We ran r2SCAN meta-GGA on antiperovskite La3PbC and found that its nearest-neighbour bond length d(La–C) is 2.62 Å and its nearest-neighbour bond length d(La–Pb) is 3.70 Å.
We ran r2SCAN meta-GGA on Sc2NiAl3 (space group P63/mmc) and found that its volume is 17 Å³/atom.
We ran r²SCAN+U on Ag2PuCl6 (space group Pnnm, No. 58) and found that its total magnetic moment per atom is 0.4 μ_B/atom.
We ran r2SCAN meta-GGA on Sc2Cu6Zn (space group P-3m1, No. 164) and found that its average Bader volume of Sc is 11.4 Å3, its average Bader volume of Cu is 15.1 Å3 and its average Bader volume of Zn is 15.6 Å3.
When Sr2AgMoO6 (space group P2_1/c, No. 14) is calculated with r2SCAN meta-GGA, the convex hull distance ΔE_hull is 90 meV per atom, the atomization energy per atom is 5.15 eV atom⁻¹ and the density ρ is 5.83 g/cc.
We ran r2SCAN meta-GGA on LaAgOTe (space group P4/nmm, No. 129) and found that its m_e* in the ab plane is 1.3 m_0 and its electron effective mass along c is 0.84 m_0.
We ran r2SCAN meta-GGA on Ir3PtGa4 (space group P4/mmm, No. 123) and found that its per-atom electron population of the occupied Ga(4p) states is 2.1 and its occupied Ga 4p band centre relative to E_F is -5.31 eV.
When ScTiSnC (space group P6_3mc, No. 186) is calculated with r2SCAN meta-GGA, the average Bader volume of Sc is 10.8 Å3, the average Bader volume of Ti is 10.1 Å3, the average Bader volume of Sn is 28.9 Å3 and the average Bader volume of C is 15.7 Å3.
When ZnAl5 (space group P4/mmm) is calculated with r2SCAN meta-GGA, the Zn 3d projected DOS at the Fermi level (states/eV per Zn atom) is 0.013 and the Al 3p projected DOS at the Fermi level (states/eV per Al atom) is 0.24.
When VNi5In (space group P4/mmm) is calculated with r2SCAN meta-GGA, the width of the photon-energy range with hyperbolic dispersion is 0.00 eV and the average imaginary part of the interband relative permittivity (800–2500 nm) is 64.
When K2(H2O2)(C2O4) (space group C2/c) is calculated with r2SCAN meta-GGA, the nearest-neighbour bond length d(H–O) is 1.01 Å, the nearest-neighbour bond length d(C–O) is 1.25 Å and the nearest-neighbour bond length d(K–O) is 2.72 Å.
When Ti4Rh7Ge6 (space group Im-3m, No. 229) is calculated with r2SCAN meta-GGA, the unscreened Drude plasma energy is 1.88 eV, the lowest plasmon energy ħω_pl is 19.79 eV, the solar absorptance α_s (opaque) is 44 %, the daylight transmission at 10 nm thickness is 17 % and the average imaginary part of the interband relative permittivity (800–2500 nm) is 29.